Computed values

With collision-limit rate theory on ωB97M-V//ωB97X-D3(BJ), we obtain for the gas-phase ligand exchange Al(CH3CH(CH3)O)(CH3)2 + Zn(C2H5)2 → Al(CH3CH(CH3)O)(C2H5)(CH3) + Zn(C2H5)(CH3) (remark: not checked against measurements; no saddle was found, and the real rate may be far lower) a log10 of an upper bound on the rate constant in cm³ molecule⁻¹ s⁻¹ (100 °C, high-pressure limit) of -9.7, a log10 of an upper bound on the rate constant in cm³ molecule⁻¹ s⁻¹ (200 °C, high-pressure limit) of -9.7, a log10 of an upper bound on the rate constant in cm³ molecule⁻¹ s⁻¹ (300 °C, high-pressure limit) of -9.7 and a log10 of an upper bound on the rate constant in cm³ molecule⁻¹ s⁻¹ (400 °C, high-pressure limit) of -9.7.
With HISS, we obtain for a Si dangling bond (backed by three N) with added O near the interface of SiO2 on Si3N4 (2.0 angstroms inside the Si<sub>3</sub>N<sub>4</sub> (amorphous) from interface 1) (remark: one site in one model; a lower structure may be missing; the defect moves or rebonds away from this site; the same calculation in HSE06 missed its lab check) a transition level above valence band of amorphous Si3N4 (0/-1) of 1.58 eV.
Calculations on the reaction H(g) + H* → H2(g) (abstraction by a radical) at a surface N atom on H-covered GaN(000-1) surface (75% H coverage of the top-layer atoms, lateral cell area 1.05 nm²) with HSE06-D3(BJ)//r2SCAN+rVV10 (remark: r2SCAN+rVV10 missed its lab check on barriers) yield an activation barrier (from the adsorbed state) of 0.45 eV, a transition-state energy (relative to the separated reactants) of 0.42 eV, a reverse barrier (from the adsorbed products) of 0.19 eV and an overall barrier (largest rise from any state to a later one, desorption included) of 0.45 eV.
Calculations on the gas-phase reaction Hf(N(CH3)2)3Cp + HOSiH2OSiH2OH → Hf(OSiH2OSiH2OH)(N(CH3)2)3 + CpH (second reactant: a molecular model of a pair of neighbouring silanols; surface modeled: silica) with transition-state theory with Eckart tunneling on r2SCAN-D4//ωB97X-D3(BJ) (remark: not checked against measurements; a proton relay through the neighboring OH wasn't searched, and can be far lower; another of the model's groups binds in the highest saddle, which may lie too low) yield a log10 of the rate constant in cm³ molecule⁻¹ s⁻¹ (100 °C, high-pressure limit) of -17.8, a log10 of the rate constant in cm³ molecule⁻¹ s⁻¹ (200 °C, high-pressure limit) of -17.7, a log10 of the rate constant in cm³ molecule⁻¹ s⁻¹ (300 °C, high-pressure limit) of -17.6 and a log10 of the rate constant in cm³ molecule⁻¹ s⁻¹ (400 °C, high-pressure limit) of -17.5.
With LAK ΔSCF on r2SCAN geometries, we obtain for a Ga atom (neighbours O at 1.81, 1.82 and 1.84 Å; H at 1.67 Å; nearest metal In at 3.12 Å; 1.66 Å from the defect) at an O vacancy holding two H (charge +2; as one H on metal and a hydroxyl; the missing O was bonded to 2 In and 1 Ga; nearest metals Ga at 1.7 Å, In at 2.1 Å, Zn at 3.2 Å, In at 3.3 Å and Zn at 3.4 Å) in amorphous In-Ga-Zn oxide (In:Ga:Zn = 5:1:6) (remark: not checked against measurements; a learned potential made the glass; without the cell's charged background, about 0.2 eV higher per unit of positive charge) a core-level Ga 2p binding-energy shift (relative to its element's mean in the defect-free film) of 0.35 eV.
With r2SCAN+rVV10, we obtain for HNEt2 adsorbed on hydroxylated anatase TiO2(001), with 4.7 terminal OH per nm² (coverage 0.78 per nm², intact) (remark: the real surface's reconstruction is left out; at best metastable, as a reacted form is lower in r2SCAN+rVV10) a shortest bond from adsorbate N to surface Ti of 2.29 Å, a largest change in C-N bond length on adsorption of 0.032 Å and a largest change in C-H bond length on adsorption of -0.015 Å.
With r²SCAN, we obtain for the 3C polytype of SiC (F-43m) in which antimony substitutes for 1.56% of the silicon atoms (7.6×10²⁰ dopants per cm³) (neutral dopants arranged periodically, fixed undoped r2SCAN cell, without spin-orbit interaction) (remark: the same calculation in HSE06 missed its lab check) a computed change in the band gap on doping (between the host-like band edges) of -0.015 eV.
Calculations on polar o-HfO<sub>2</sub> co-doped on the cation sublattice with Al (12.5%) and Nb (12.5%) (zero stress, single Hf<sub>24</sub>Al<sub>4</sub>Nb<sub>4</sub>O<sub>64</sub> SQS, single domain, axis 1 ∥ long axis, axis 3 ∥ P (fluorite reference)) with r2SCAN+rVV10 (remark: not checked against measurements) yield a piezoelectric constant e33 of -2.09 C/m², a piezoelectric constant e31 of -3.73 C/m², a piezoelectric constant e32 of -2.04 C/m², a piezoelectric constant e15 of -0.70 C/m² and a piezoelectric constant e24 of 0.43 C/m².
Calculations on a Zn atom (bonded to 5 O; 1.57 Å from the defect) at an O vacancy (charge +2; the missing O was bonded to 2 In and 2 Zn; nearest metals Zn at 1.6 Å, Zn at 1.9 Å, In at 2.5 Å, In at 2.6 Å and Ga at 3.0 Å) in melt-quenched amorphous InGaZnO<sub>4</sub> (quench rate 270 K/ps) with HSE06 on r2SCAN geometries (remark: such values missed their lab check; a learned potential made the glass; includes a lasting rearrangement of the glass) yield a quadrupole coupling C_Q of ⁶⁷Zn of 24.1 MHz.
With rev-vdW-DF2 with HSE06 band edges, we obtain for Y on Hf's site in HfO2 [P42/nmc] (with the pure elements as reservoirs) (remark: not checked against measurements) a formation energy with Fermi level in mid gap of 0.17 eV and a most stable charge with Fermi level in mid gap of -1 e.
With RPBE//r2SCAN+rVV10, we obtain for the reaction NH3 → NH2* + H* (dissociative adsorption) on bare α-Al2O3(0001) (1.37 nm² cell) (remark: not checked against measurements) an adsorption energy before reaction (negative if bound) of -1.33 eV, a reaction energy (from the separated reactants to the product) of -0.51 eV and a reaction energy (from the separated reactants to the product, at the best site found) of -0.76 eV.
Calculations on C_ad on free-standing ML 2H-MoS<sub>2</sub> with r2SCAN+rVV10 + spin-orbit coupling (remark: the same atoms are lower as another defect; such values missed their lab check) yield a transition level above valence band (+2/+1) of -0.35 eV, a transition level below conduction band (+2/+1) of 2.08 eV, a transition level relative to the vacuum level (+2/+1) of -6.47 eV, a transition level above valence band (+1/0) of 0.54 eV, a transition level below conduction band (+1/0) of 1.19 eV and a transition level relative to the vacuum level (+1/0) of -5.58 eV.
Calculations on the gas-phase dissociative ionization e⁻ + RuEt(CO)2 → Ru(CO)2⁺ + C2H5 + 2 e⁻ with B2GP-PLYP-D3(BJ)//ωB97X-D3(BJ) (remark: not checked against measurements) yield a thermochemical threshold energy at 0 K of 10.20 eV.
Calculations on an I atom (bonded to Hf; one of 4 alike) of intact adsorbed HfI4 on CH<sub>3</sub>-functionalized a-SiO<sub>2</sub> with 4.1 Si-CH<sub>3</sub> sites per nm² (θ = 0.69 nm⁻²) with r2SCAN ΔSCF on r2SCAN+rVV10 geometries (remark: not checked against measurements; one small patch, and a learned potential made the glass; at best metastable, as a reacted form is lower) yield a core-level I 3d5/2 binding-energy shift (relative to I bonded to Hf in gaseous HfI4) of -2.51 eV, an initial-state part of the I 3d5/2 shift (relative to I bonded to Hf in gaseous HfI4) of -1.81 eV and a final-state (screening) part of the I 3d5/2 shift (relative to I bonded to Hf in gaseous HfI4) of -0.70 eV.
Calculations on β-Ga2O3 (C2/m) with Tl on 4.17% of the Ga sites (1.6×10²¹ cm⁻³) (periodic array of neutral dopants, site beside 6 O, at the undoped r2SCAN lattice, a competing form, moved to the site beside 4 O, site symmetry m) with r²SCAN (remark: not checked against measurements) yield an energy relative to the preferred form with site symmetry m of 0.31 eV, a mean nearest-neighbor distance of Tl of 2.068 Å, a shortest nearest-neighbor distance of Tl of 2.037 Å, a longest nearest-neighbor distance of Tl of 2.086 Å and a displacement of Tl from the lattice site of 0.05 Å.
Calculations on gaseous Si(CF3)2 (name: bis(trifluoromethyl)silicon) with CCSD(T)//ωB97X-D3(BJ) yield an adiabatic electron affinity of 2.39 eV.
With r²SCAN, we obtain for P-doped Si<sub>3</sub>Ge (P-4m2) with 12.5% of the Ge sites substituted (1.5×10²¹ cm⁻³) (chemically ordered alloy, periodic neutral impurities, r2SCAN lattice of the undoped host, spin-orbit coupling neglected) (remark: not checked against measurements) a band velocity relative to the undoped band's (corrected for the array's band folding, at the Fermi surface) of 0.98, a spectral weight kept by the unfolded band (at the Fermi surface) of 94 %, a share of the band on P (at the Fermi surface) of 7.9 % and a share of the band on the replaced atom before doping (at the Fermi surface) of 4.4 %.
Calculations on Co(CH<sub>2</sub>CCH<sub>2</sub>)(CO)<sub>3</sub>* dissociation into Co(CO)<sub>3</sub>* and CH<sub>2</sub>CCH<sub>2</sub>* on Co(0001) with harmonic transition-state theory on rev-vdW-DF2 (remark: this method missed its lab check on barriers; a ligand is bound by another atom than usual; the program warned about an electronic state) yield a log10 of the backward rate constant in s⁻¹ (300 °C, per site at unit coverages) of 9.5.
Calculations on tungsten at the germanium position in rutile germanium dioxide [No. 136] (most favourable atomic arrangement for each defect charge) with HSE (remark: the supercell may bias an open shell's anisotropy; not checked against measurements) yield a slope of the formation energy with tensile biaxial strain in the (001) plane (charge +1, Fermi level at the valence band top) of -50 meV/% and a slope of the formation energy with tensile strain under uniaxial stress along [100] (charge +1, Fermi level at the valence band top) of -14 meV/%.
Calculations on manganese at an interstitial site in rhombohedral germanium telluride with HSE (remark: a lower state may be missing; spin-orbit coupling matters here, and is left out; less sure for a partly filled d or f shell; this method missed its lab check) yield a transition level above valence band (+2/+1) of 0.48 eV and a transition level below conduction band (+2/+1) of 0.25 eV.
Calculations on the isolated neutral Ge–Ru diatomic system (lowest-lying state found, classical elastic scattering, repulsive part of the interaction, vs. relative kinetic energy) with scalar-relativistic LDA (remark: not checked against measurements) yield a momentum-transfer cross section (at 100 eV) of 4.23 Å², a momentum-transfer cross section (at 300 eV) of 2.72 Å², a momentum-transfer cross section (at 1000 eV) of 1.48 Å² and a momentum-transfer cross section (at 3000 eV) of 0.801 Å².
With RPBE//r2SCAN+rVV10, we obtain for the reaction Ru(EtCp)(NC4H4) → Ru(EtCp)* + NC4H4* (Ru(EtCp)(NC4H4) = (ethylcyclopentadienyl)(pyrrolyl)ruthenium) on bare Cu(111) slab (0.88 nm² surface unit cell) (remark: not checked against measurements) a reaction energy (from the separated reactants to the adsorbed products) of 1.44 eV.
Calculations on HCOOH on θ-TaN(0001) carrying a complete NH overlayer in the lattice sites of the next N layer (associative (non-dissociative) adsorption at 1.12 nm⁻²) with r2SCAN+rVV10 (remark: an idealized termination) yield a net Bader charge on the adsorbate of -0.05 e and a work function change on adsorption of 0.24 eV.
Calculations on a surface Al atom (bonded to 6 Ni and 2 Al, and to N of the adsorbate; 0.4 Å above the adsorbate-free surface's top heavy atom; one of 2 alike) beside intact adsorbed Hf(NMe2)4 on clean NiAl(110) (θ = 1.08 nm⁻²) with RPBE ΔSCF on r2SCAN+rVV10 geometries (remark: its lab check passed, but had no case like this) yield a core-level Al 2p3/2 binding-energy shift (relative to the substrate's own line) of 0.20 eV.
With PBE0-D3(BJ), we obtain for gaseous Zn(thd)2 (thd: 2,2,6,6-tetramethyl-3,5-heptanedionato) a Zn-O distance (centre to ligand) of 1.931 Å, an intrinsic atomic orbital charge on the central Zn of 1.53 e and a Bader charge on the central Zn of 1.39 e.
With PBEsol (partly with r2SCAN force constants) + T-matrix and Boltzmann transport, we obtain for substitutional sodium in cubic diamond (carbon) (charge q = 0, 2S = 3, n<sub>def</sub> = 1×10²⁰ cm⁻³) (remark: the same calculation in r2SCAN missed its lab check; leaves out scattering by the defect's spin or reorientation; from a small supercell, whose images affect the defect strongly; rough, as a distortion around the defect is nearly unstable) a mean phonon-defect scattering rate from the force-constant change alone (4 THz) of 250 ns⁻¹, a mean phonon-defect scattering rate from the force-constant change alone (6 THz) of 580 ns⁻¹, a mean phonon-defect scattering rate from the force-constant change alone (8 THz) of 40 ns⁻¹, a mean phonon-defect scattering rate from the force-constant change alone (12 THz) of 56 ns⁻¹, a mean phonon-defect scattering rate from the force-constant change alone (16 THz) of 130 ns⁻¹ and a mean phonon-defect scattering rate from the force-constant change alone (24 THz) of 110 ns⁻¹.
Calculations on the isolated neutral Mg–Tc diatomic system (lowest-lying state found, taken as positive with the positive pole at Tc) with scalar-relativistic r2SCAN yield a dipole moment (0.2 Å apart) of -1.48 D, a dipole moment (0.25 Å apart) of -2.55 D, a dipole moment (0.3 Å apart) of -2.33 D, a dipole moment (0.35 Å apart) of -1.72 D, a dipole moment (0.4 Å apart) of -1.21 D and a dipole moment (0.45 Å apart) of 0.77 D.
Calculations on the reaction Ru(dmbd)(CO)3* + O* → Ru(dmbd)(CO)2* + CO2* on Ru(0001) precovered with 5.0 O per nm² (1.59 nm² cell, dmbd: 2,3-dimethylbutadiene) with rev-vdW-DF2 (remark: this method missed its lab check on clean surfaces' barriers; only an estimate, as no saddle converged) yield an activation barrier from the separately adsorbed reactants of 1.92 eV.
With harmonic transition-state theory on RPBE//rev-vdW-DF2, we obtain for the reaction Co(tmeda)Cl2* + SiI3* → Co(tmeda)Cl* + SiClI3* on Si-terminated CoSi2(111) (tmeda: tetramethylethylenediamine) (remark: close to its periodic image, so may depend on the cell's size; the path may rise further; the barrier may be far too high, as the path may not begin at the reactant's lowest pose; only an estimate, as no saddle converged) a log10 of the forward rate constant in s⁻¹ (200 °C, per site at unit coverages) of -12.1, a log10 of the forward rate constant in s⁻¹ (300 °C, per site at unit coverages) of -8.0, a log10 of the forward rate constant in s⁻¹ (400 °C, per site at unit coverages) of -5.2 and a log10 of the backward rate constant in s⁻¹ (300 °C, per site at unit coverages) of -3.4.
With harmonic transition-state theory on rev-vdW-DF2, we obtain for the formation of HCOO* and H* from HCOOH* on the Rh(111) slab with Cp preadsorbed at a surface density of 1.9 nm⁻² (1.57 nm² surface supercell) (remark: this method missed its lab check on clean surfaces' barriers; an adsorbed state may be short-lived) a log10 of the forward rate constant in s⁻¹ (200 °C) of 12.4, a log10 of the forward rate constant in s⁻¹ (300 °C) of 12.5 and a log10 of the forward rate constant in s⁻¹ (400 °C) of 12.6.
With HISS, we obtain for interstitial O in amorphous In-Zn oxide (In:Zn = 1:1) (at a site where it rests at charge 0 as a peroxide ion, with O bonded to Zn at 2.08 Å, In at 2.18 Å, and O bonded to Zn at 1.96 Å, In at 2.19 Å, Zn at 2.36 Å) (remark: a learned potential made the glass; not checked against measurements, and a related check on crystals missed; one site in one model) a transition level below conduction band (0/-2) of 1.00 eV and a transition level above valence band (0/-2) of 1.97 eV.
With r2SCAN-D4//ωB97X-D3(BJ), we obtain for the gas-phase dissociation InCl2(Me-amd) → InCl(Me-amd) + Cl (Me-amd: N,N'-dimethylacetamidinato) (remark: not checked against measurements) a bond dissociation energy at 0 K of 3.97 eV.